Crystal; Space group; Case; Functional; Remark; Result
Co1 Se1; P-3m1, #164; neutral H at an interstitial site (Hᵢ), 36-atom supercell; DFT (LDA); -; electronic density of states near the Fermi level (within about 0.4 eV) 0.929 states/eV per atom
C2 Ga1 Ti4; Cmcm, #63; neutral antisite Ga on the Ti sublattice (Ga(Ti)) (14-fold site), 42-atom supercell; r2SCAN+SOC; -; electronic density of states near the Fermi level (within about 0.4 eV) 0.485 states/eV per atom
Rh1 Si2 Ti2; P4/mbm, #127; -; DFT (LDA); -; electronic density of states near the Fermi level (within about 0.4 eV) 0.594 states/eV per atom
Cu1 Ge1 Zr1; Pnma, #62; -; r2SCAN+SOC; -; electronic density of states near the Fermi level (within about 0.4 eV) 0.411 states/eV per atom
Pd1 Te2; Pnma, #62; -; DFT-r2SCAN; -; electronic density of states near the Fermi level (within about 0.4 eV) 0.429 states/eV per atom
FePt2Ni; P4/mmm; In substituting for Fe, 1 in 8; DFT-PBEsol; -; "electronic density of states near the Fermi level (within about 0.4 eV) 0.890 states/eV per atom; spin polarisation near the Fermi level -49.01 %; net spin magnetization integrated over the cell 33.61 μB; maximum local spin moment 3.191 μB"
Hf4AlC3; P63/mmc; neutral Hf interstitial, 48-atom cell; DFT-r2SCAN; -; electronic density of states near the Fermi level (within about 0.4 eV) 0.215 states/eV per atom
Al4 Mn1 Pt2; R-3m, #166; neutral antisite Mn on the Al sublattice (Mn(Al)) (11-fold site), 28-atom supercell; DFT-PBEsol; -; "electronic density of states near the Fermi level (within about 0.4 eV) 0.573 states/eV per atom; spin polarisation near the Fermi level -54.20 %; net spin magnetization integrated over the cell 12.99 μB; maximum local spin moment 3.518 μB"
Al1 Au2 Sr2; Fdd2, #43; neutral O at an interstitial site (Oᵢ), 30-atom supercell; r2SCAN+rVV10; -; electronic density of states near the Fermi level (within about 0.4 eV) 0.482 states/eV per atom
Co1 In1 Mn2; F-43m, #216; Ni dopant on a Co site (Ni(Co)), substituted fraction x = 1/8; r2SCAN+rVV10; doubtful; "electronic density of states near the Fermi level (within about 0.4 eV) 0.469 states/eV per atom; spin polarisation near the Fermi level 13.24 %; net spin magnetization integrated over the cell 10.19 μB; maximum local spin moment 3.896 μB"
L12 TiIr3; Pm-3m; -; DFT (LDA); -; electronic density of states near the Fermi level (within about 0.4 eV) 0.749 states/eV per atom
B1 Ru1; Immm, #71; Fe dopant on a Ru site (Fe(Ru)), with 25% iron; rMS-RPBEl; -; electronic density of states near the Fermi level (within about 0.4 eV) 0.369 states/eV per atom
Si7 Zr10; P-31m, #162; neutral missing Zr atom (V(Zr)) (site 1 of 3), 34-atom supercell; DFT-PBEsol; -; electronic density of states near the Fermi level (within about 0.4 eV) 0.609 states/eV per atom
C7 Hf2 Ta2 V3; R3m, #160; -; r2SCAN+SOC; -; electronic density of states near the Fermi level (within about 0.4 eV) 0.358 states/eV per atom
In5 Sr1; P6/mmm, #191; neutral antisite Sr on the In sublattice (Sr(In)) (14-fold site), 36-atom supercell; DFT-r2SCAN; doubtful; electronic density of states near the Fermi level (within about 0.4 eV) 0.516 states/eV per atom
Cr2 Mn1 V1; I4/mmm, #139; Ni dopant on a Mn site (Ni(Mn)), substituted fraction x = 1/8; DFT-PBEsol; -; "electronic density of states near the Fermi level (within about 0.4 eV) 0.855 states/eV per atom; spin polarisation near the Fermi level 2.15 %; maximum local spin moment 0.308 μB"
Hf2CoAl3; P63/mmc; neutral Hf vacancy, 36-atom cell; DFT-PBEsol; -; "electronic density of states near the Fermi level (within about 0.4 eV) 0.837 states/eV per atom; spin polarisation near the Fermi level 0.87 %; maximum local spin moment 0.454 μB"
Ni1 Si3 Zr2; Fmmm, #69; Ta dopant on a Zr site (Ta(Zr)) (next to 2 Ni and 10 Si), substituted fraction x = 1/8; OFR2; -; electronic density of states near the Fermi level (within about 0.4 eV) 0.298 states/eV per atom
C1 Si11; P-4m2, #115; -; GFN1-xTB (tight binding); -; electronic density of states near the Fermi level (within about 0.4 eV) 0.074 states/eV per atom
La2Sc; Immm; -; DFT-r2SCAN; -; electronic density of states near the Fermi level (within about 0.4 eV) 1.522 states/eV per atom
Nb1 Pd1 Si1; Pnma, #62; vanadium dopant on a Nb site, with 25% vanadium; optB88-vdW; -; electronic density of states near the Fermi level (within about 0.4 eV) 0.637 states/eV per atom
orthorhombic perovskite CaVO₃; -; Na dopant on a Ca site (Na(Ca)), substituted fraction x = 1/8; DFT-HSE06; -; electronic density of states near the Fermi level (within about 0.4 eV) 0.272 states/eV per atom
Sc2Rh4ZnIn; C2/m; -; SG4; -; electronic density of states near the Fermi level (within about 0.4 eV) 0.370 states/eV per atom
L10 NiCu; P4/mmm; Co substituting for Ni, 1 in 16; DFT-PBEsol; -; "electronic density of states near the Fermi level (within about 0.4 eV) 1.391 states/eV per atom; spin polarisation near the Fermi level -19.20 %; maximum local spin moment 1.683 μB"
SrLaIr; P21/m; Au substituting for Ir, 1 in 8; DFT-r2SCAN; -; electronic density of states near the Fermi level (within about 0.4 eV) 0.609 states/eV per atom
Al1 C1 Ti2; R-3m, #166; -; DFT (LDA); -; electronic density of states near the Fermi level (within about 0.4 eV) 0.453 states/eV per atom
ordered Ga₀.₅Al₀.₅As; Cm, #8; neutral missing Al atom (V(Al)), 40-atom supercell; HISS; -; electronic density of states near the Fermi level (within about 0.4 eV) 0.327 states/eV per atom
Ge1 Sb1 V6; Pm-3, #200; -; r2SCAN+SOC; -; electronic density of states near the Fermi level (within about 0.4 eV) 1.068 states/eV per atom
Mo3 Se4 Ta1 Te4; Cm, #8; neutral missing Mo atom (V(Mo)) (site 1 of 3), 24-atom supercell; DFT-HSE06; -; electronic density of states near the Fermi level (within about 0.4 eV) 0.275 states/eV per atom
Ta₄AlC₃ MAX phase; -; Ag dopant on an Al site (Ag(Al)), with 16.7% silver; vdW-DF3-opt2; -; electronic density of states near the Fermi level (within about 0.4 eV) 0.256 states/eV per atom
In1 Ir1 O4; I4₁md, #109; neutral missing Ir atom (V(Ir)), 24-atom supercell; DFT-PBEsol; -; electronic density of states near the Fermi level (within about 0.4 eV) 0.558 states/eV per atom
Ge1 Mn8 Os2 Si1; C2/m, #12; -; r2SCAN+rVV10; -; "electronic density of states near the Fermi level (within about 0.4 eV) 0.672 states/eV per atom; spin polarisation near the Fermi level -0.53 %; maximum local spin moment 3.428 μB"